[optPBE-vdW] A15 V3Ge, Pd_Ge, 1 out of 8: average DOS within approximately ±0.4 eV of the Fermi level = 1.193 states/eV per atom
[GGA-PBEsol] RhPt3 (Pm-3m), Pd_Pt, 8.33% Pd substitution: average DOS within approximately ±0.4 eV of the Fermi level = 1.602 states/eV per atom